First-principles data

Formula	Space group	Method	Result
Mg3Zn3S2Se2Te2	C2	HSE06 hybrid DFT	mean distance from Mg to its 4 nearest neighbours 2.553 Å; mean distance from Zn to its 4 nearest neighbours 2.550 Å
Mg5S3Se2	Cm	HSE06 hybrid DFT	mean distance from Mg to its 4 nearest neighbours 2.503 Å
Cd2MgBa3O6	C2	HSE06 hybrid DFT	mean distance from Mg to its 4 nearest neighbours 1.970 Å; mean distance from Cd to its 4 nearest neighbours 2.181 Å
Zn2MgSe3	Cm	r2SCAN meta-GGA	mean distance from Mg to its 4 nearest neighbours 2.549 Å; mean distance from Zn to its 4 nearest neighbours 2.469 Å
ZnMg3Ge2O8	Cm	r2SCAN meta-GGA	mean distance from Mg to its 4 nearest neighbours 2.066 Å; mean distance from Zn to its 4 nearest neighbours 2.078 Å
InCuMg2Se4	Cm	r2SCAN meta-GGA	mean distance from Mg to its 4 nearest neighbours 2.565 Å